DFT results

Calculations on a Hf atom (in C13H17HfO; bonded to O and 10 C, and to 2 Ru of the surface) of reacted Hf(MeCp)2Me(OMe) (split into C13H17HfO (on Ru) and CH3 (on Ru)) on bare Ru(0001) (coverage 0.63 per nm²) with r²SCAN ΔSCF on r²SCAN+rVV10 geometries (remark: not checked against measurements; other products may be lower; less sure for a transition metal in a compound) yield a core-level Hf 4f7/2 binding-energy shift (relative to Hf bonded to O and 11 C in gaseous Hf(MeCp)2Me(OMe), after adding the adsorbate-free surface's work function) of -0.01 eV, an initial-state part of the Hf 4f7/2 shift (relative to Hf bonded to O and 11 C in gaseous Hf(MeCp)2Me(OMe), after adding the adsorbate-free surface's work function) of 2.37 eV and a final-state (screening) part of the Hf 4f7/2 shift (relative to Hf bonded to O and 11 C in gaseous Hf(MeCp)2Me(OMe), after adding the adsorbate-free surface's work function) of -2.38 eV.

With r²SCAN+SOC, we obtain for LiRhIn2 (space group No. 225) (remark: not checked against measurements) a λ of 0.379, a transport EPC constant λ_tr of 0.390 and an ω_log of 11.5 meV.

With HSE06, we obtain for Nb5Pd4As4 (space group I4/m) (r2SCAN structure) a ρ₀λ product along a (constant mean free path approximation) of 30.9 ×10⁻¹⁶ Ω m², a c-axis ρ₀λ figure of merit in the constant-mean-free-path approximation of 19.7 ×10⁻¹⁶ Ω m² and a constant-mean-free-path ρλ (harmonic mean over the three principal axes) of 26.0 ×10⁻¹⁶ Ω m².

Calculations on an H atom (of a hydroxyl; nearest O at 0.976 and 2.06 Å; its O has Ga at 1.97 Å (which has 5 O), Ga at 2.03 Å (5 O)) at interstitial H (charge +1; as a hydroxyl; nearest metals Ga at 2.5 Å, Ga at 2.5 Å, Ga at 2.7 Å, Ga at 2.7 Å and Ga at 2.8 Å) in amorphous In-Ga-Zn-O (In:Ga:Zn = 1:4:1) with r²SCAN (remark: such values missed their lab check, which had only other elements; a learned potential made the glass) yield an electric quadrupole coupling constant C_Q of the ²H nucleus of 0.264 MHz and an electric-field-gradient (EFG) asymmetry η of 0.03.

With r²SCAN+rVV10, we obtain for a free-standing (001) film of 2 cation layers cut from polar orthorhombic (Pca21) Hf0.5Zr0.5O2 (polar axis c, Hf and Zr in alternate planes, with 1 × (OH⁻ added on the positive face and H⁺ added on the negative face) per 26 Å² cell) (remark: not checked against measurements; it may have no barrier to the lower form; only metastable) an interlayer spacing between cation layers 1 and 2 (numbered from the positively polarized surface) of 2.382 Å.

With r²SCAN, we obtain for Gd-doped tetragonal (P42/nmc) Hf0.5Zr0.5O2 with Gd on 6.25% of cation sites and compensating vacancies on 1.56% of O sites (on a (111) polar-phase template at +2% epitaxial strain, in its own energetically favored orientation, one Hf15Zr15Gd2O63 quasirandom configuration) (remark: not checked against measurements; the tetragonal cell is distorted, and is tetragonal only on average) a min(a_pc, b_pc, c_pc) of 5.130 Å, an intermediate pseudocubic lattice constant of 5.164 Å and a longest pseudocubic lattice constant of 5.248 Å.

With r²SCAN, we obtain for an O atom (bonded to 3 In and 1 Zn; 2.96 Å from the defect) (the lower in shift of 2 such) at an O vacancy holding one H (charge -1; as H on metal; the missing O was bonded to 1 Ga and 2 Zn; nearest metals In at 1.6 Å, In at 1.8 Å, Zn at 1.9 Å, Zn at 3.5 Å and In at 3.6 Å) in amorphous In-Ga-Zn oxide (In:Ga:Zn = 5:1:3) (remark: not checked against measurements; a learned potential made the glass; it may ionize in a larger cell; metals trap two of the electrons, and in HSE06 such forms are almost never as stable as charge +1; without the cell's charged background, about 0.2 eV higher per unit of positive charge; with the core hole its sign may differ) an O 1s BE shift (initial state only) vs. mean O BE of the defect-free film of -0.08 eV and an initial-state O 1s core-level binding energy shift relative to the same atom in the defect-free structure of -0.09 eV.

With optB88-vdW//rev-vdW-DF2, we obtain for the elementary step SiClN(CH3)2(ad) → N(CH3)2(ad) + SiCl(ad) on TiSi(210) terminated by Si atoms (axis order b < c < a) (remark: the same calculation in rev-vdW-DF2 missed its lab check; the saddle has no imaginary mode on a rigid slab) an energy barrier for the surface reaction from the adsorbed initial state of 1.04 eV.

With r²SCAN+rVV10, we obtain for the reaction [C2H3O2]* + HfCp2Cl2 → Cl* + [C2H3O2]Hf(C5H5)2Cl* (HfCp2Cl2 = dichlorobis(cyclopentadienyl)hafnium) at a full inhibitor layer of acetic acid (bound by AcOH + OH* → C2H3O2* + H2O; 6.7 per nm²) on amorphous HfO2 with 6.7 OH/nm² (A = 1.19 nm² per cell) (remark: an unconfirmed saddle; one patch of a glass that a learned potential made) a Bader partial charge on the reacting O atom in the transition-state structure of -1.27 e and a Bader partial charge on the reacting Cl atom in the transition-state structure of -0.68 e.

With HSE06, we obtain for a Si atom (bonded to 4 O at 1.59 to 1.61 Å; 1.4 Å into the amorphous SiO2 from the Si/SiO2 interface at the channel's lower face) in a stack of Si(001)/SiO2/HfO2 structure with aluminum incorporated in the gate dielectric (remark: one small model of the interface) a ground-state intrinsic atomic orbital charge q_IAO of Si of 1.84 e.

With r²SCAN ΔSCF, we obtain for the (Al_{Si} + C_{Si}) complex in Si-I (charge -1, atom: C with 3 Si at 1.97 Å and 1 Al at 2.09 Å, part of the defect) (remark: such values missed their lab check; one k-point can split like atoms by about 0.3 eV) a C 1s binding energy minus that of carbon substituting for silicon in charge state 0 of -0.90 eV, a C 1s initial-state CLS vs. C_Si (q = 0) of -0.98 eV and a C 1s XPS shift due to final-state effects (referenced to carbon substituting for silicon in the 0 charge state) of 0.08 eV.

Calculations on PtO⁺ formation from gas-phase PtOBr (e⁻ + PtOBr → PtO⁺ + Br + 2e⁻) with PBE0-D3(BJ)//ωB97X-D3(BJ) (remark: not checked against measurements; a ground state's spin is unsure) yield a thermochemical threshold at 0 K of 12.68 eV.

Calculations on Ru2Si (space group No. 62) (Ru-rich by 0.2 at.%) with RPBE + transition-state theory with r²SCAN vibrations (remark: the same calculation in r2SCAN missed its lab check on diffusion in compounds; a lower path may exist) yield an activation energy for net-transport (not tracer) diffusion of Si along the a axis at 300 °C of 4.25 eV, a log10 of the mass-transport (non-tracer) diffusion coefficient of Si along the a axis in cm²/s at 100 °C of -55.2, a log10 of the mass-transport (non-tracer) diffusion coefficient of Si along the a axis in cm²/s at 300 °C of -35.8 and a log10 of the mass-transport (non-tracer) diffusion coefficient of Si along the a axis in cm²/s at 400 °C of -30.2.

With r²SCAN on r²SCAN+rVV10 geometries, we obtain for an O atom (bonded to C, and to Zr of the surface; accepting an H bond from O) of intact adsorbed hexafluoroacetylacetone (enol) on hydroxylated m-ZrO2(-111) at a bridging OH coverage of 4.5 nm⁻² (adsorbate coverage of 0.75 per nm²) (remark: at best metastable, as a reacted form is lower; a bond of the surface opens) a ground-state partial charge on O from Bader analysis of -1.26 e, a Bader charge on O in the core-hole state, including the charge of the hole of -0.74 e and an adsorbate's uptake of Bader electrons in response to core ionisation (overstates the charge transfer) of 0.27.

With HSE06 on r²SCAN geometries, we obtain for an In atom (neighbours O at 2.06, 2.11, 2.20, 2.23 and 2.43 Å; nearest metal Ga at 3.08 Å; 2.0 Å from the defect) at an O vacancy (charge +1; the missing O was bonded to 2 In and 1 Ga; nearest metals In at 1.9 Å, In at 2.0 Å, Ga at 2.3 Å, Ga at 3.6 Å and Ga at 3.6 Å) in amorphous In-Ga oxide (In:Ga = 1:1) (remark: not checked against measurements; a learned potential made the glass; this method's Ga and In couplings were 30 to 70% too small in two measured radicals; the isotropic part lacks core polarization; this form is never the stable one in HSE06) an isotropic ¹¹⁵In HFCC of 985 MHz, a smallest-magnitude principal value of the ¹¹⁵In hyperfine tensor of 945 MHz, a principal ¹¹⁵In hyperfine coupling constant of intermediate magnitude of 946 MHz and a ¹¹⁵In HFCC (largest-magnitude principal component) of 1064 MHz.

Calculations on a Zn atom (bonded to 4 O; 3.71 Å from the defect) at an O vacancy holding one H (charge +1; as H on metal; the missing O was bonded to 2 Ga and 1 Zn; nearest metals Zn at 2.0 Å, Ga at 2.5 Å, Ga at 3.3 Å, In at 3.6 Å and In at 3.7 Å) in low-density amorphous structure of InGaZnO4 at 4.75 grams per cubic centimetre with HSE06 on r²SCAN geometries (remark: such values missed their lab check; a learned potential made the glass; includes a lasting rearrangement of the glass; the sign means little, as η is near 1) yield a ⁶⁷Zn NQCC (C_Q) of -29.4 MHz.

Calculations on the point defect Al_{i} in α-Al2O3 (charge 0, spin 1/2, about C3 symmetry, nucleus: Al with 3 O at 1.81 Å, part of the defect and with the most spin) with PBEsol on HSE06 geometries (remark: the state is in doubt; the isotropic part lacks core polarization) yield a ²⁷Al Fermi contact coupling A_iso of 732 MHz and a ²⁷Al dipolar hyperfine coupling b (A_∥ = a_iso + 2b) of 31.0 MHz.

With optB88-vdW//rev-vdW-DF2, we obtain for the reaction Ni(CH2CHCH2)Cp(g) + 2/3 Si3H8(g) → NiSi2(s) + CpH(g) + CH3CHCH2(g) + 5/3 H2(g) (remark: this method missed its lab check, putting depositions too far uphill) an electronic contribution to the reaction energy of -2.27 eV, a ΔG_rxn (200 °C, each gas at 1 bar) of -3.28 eV, a ΔG_rxn (300 °C, each gas at 1 bar) of -3.50 eV and a ΔG_rxn (400 °C, each gas at 1 bar) of -3.71 eV.

Calculations on F in-diffusion at Si-terminated C54 TiSi2(111) (axes a < b < c, 1.5 F atoms/nm², from its most stable site on the surface to that up to 2.15 Å deep) with rev-vdW-DF2 (remark: not checked against measurements; the clean surface is partly reconstructed) yield an overall ΔE‡ (no ZPE correction) of 2.95 eV, a ZPE correction to E_a of 0 eV and a frequency prefactor evaluated at 300 °C of 1.2e+12 s⁻¹.

Calculations on Cu(CH3C(O)CHC(CH2)O)(acac) adsorbed on Cu(111) (acac: acetylacetonate) with rev-vdW-DF2 yield a copper–carbon bond length in the adsorbate of 2.12 Å.

With rev-vdW-DF2, we obtain for Cp adsorbed on Al/Rh-terminated RhAl(110) a net adsorbate charge (Bader partitioning of the electron density) of -0.42 e, a ΔΦ upon adsorption (1 adsorbate per 1.01 nm²) of -0.62 eV and a harmonic ν_max of the adsorbate of 3123 cm^-1.

With r²SCAN+rVV10//rev-vdW-DF2, we obtain for the OH* adlayer on Si-terminated ZrSi2(021) (cell axes c < a < b) (in-plane cell area 0.92 nm²) (remark: not checked against measurements; lies above a mixture of thinner and denser layers in rev-vdW-DF2) an E_f per adsorbate at 6.6 nm⁻² (average, referenced to H2O(g) and H2(g)) of -1.26 eV.

Calculations on splitting of CHCCHCCH* into co-products CHCCH* and CHC* on the (110) face of molybdenum with optB88-vdW//rev-vdW-DF2 (remark: not checked against measurements) yield a surface reaction energy ΔE, each adsorbate in its own cell of -0.32 eV.

With PBE0-D3(BJ)//ωB97X-D3(BJ), we obtain for the gas-phase dissociative electron attachment e⁻ + SiH2(nPr) → SiH(nPr)⁻ + H (remark: not checked against measurements) a thermochemical threshold at 0 K of 2.05 eV.

Calculations on gaseous SeMe(nPr) with PBE0-D3(BJ) yield a permanent dipole moment of 1.57 D, an E(HOMO) of -5.98 eV, a computed HOMO-LUMO energy gap of 5.75 eV, a zero-point vibrational energy of 345.8 kJ mol⁻¹, a standard entropy S° at 298 K of 367 J/(mol K) and a harmonic wavenumber of the most intense infrared absorption of 3119 cm^-1.

With ωB97M-V/SMD//B3LYP-D4, we obtain for the aqueous oxidation of the Si-Si bond of Si(SiH3)(SnH3)(OH)-SiH3 (a cluster model of SiGeSn) by HO2⁻ (3 additional explicit water molecules, 1 M etchant, stepwise oxidation) (remark: this method missed its lab check; a lower path may exist) a ΔE‡_elec(gas) contribution to ΔG‡ (25 °C) of 39.3 kJ mol⁻¹, a continuum solvation contribution to the Gibbs energy of activation at 25 °C of 10.8 kJ mol⁻¹, a zero-point component ΔE_ZPE of the Gibbs activation energy at 25 °C of -4.0 kJ mol⁻¹, a thermal enthalpy part of the Gibbs energy barrier at 25 °C of -1.8 kJ mol⁻¹ and an activation entropy term −TΔS‡ at 25 °C of 6.8 kJ mol⁻¹.

With optB88-vdW//rev-vdW-DF2, we obtain for CH3C(CH3)NH on Co/Si-terminated CoSi(100) (remark: the same calculation in rev-vdW-DF2 missed its lab check on binding energies) an adsorption free energy in the harmonic approximation at 200 °C and 10 Pa of -0.28 eV, an adsorption free energy in the harmonic approximation at 300 °C and 10 Pa of 0.01 eV and an adsorption free energy in the harmonic approximation at 400 °C and 10 Pa of 0.30 eV.

With r²SCAN+rVV10, we obtain for wurtzite AlN containing 8.33 at.% yttrium relative to total cations ((0001) thin film under -1% biaxial strain, one quasirandom Al44Y4N48 supercell) a cell volume divided by the number of cation sites of 21.51 Å^3, a lattice parameter ratio c/a of 1.613, an average internal structural parameter u of 0.3813 and a mean in-plane stress (tensile positive) of -4.3 GPa.

With RPBE//rev-vdW-DF2, we obtain for CH3NH2(ads) → CH2NH2(ads) + H(ads) on the Ir(111) surface (remark: not checked against measurements) a surface reaction energy ΔE, each adsorbate in its own cell of 0.03 eV.

With r²SCAN-D4//ωB97X-D3(BJ), we obtain for the dissociative attachment process e + RuOI → O⁻ + RuI in the gas phase (remark: not checked against measurements; a ground state's spin is unsure) a thermochemical threshold at 0 K of 3.72 eV.

With RPBE + Boltzmann transport, we obtain for LiIrAl2 (space group Fm-3m) (remark: the same calculation in r2SCAN missed its lab check) an electron mean free path λ at 295 K, from the ρλ product and the phonon-limited resistivity of 8.36 nm and a current-weighted average mean free path of electrons at 295 K of 9.64 nm.

Calculations on the reaction Al(CH3)I* → AlI* + CH3* on Al/Sc-terminated Al3Sc(111) with RPBE//rev-vdW-DF2 yield an energy barrier for the surface reaction from the adsorbed initial state of 1.21 eV.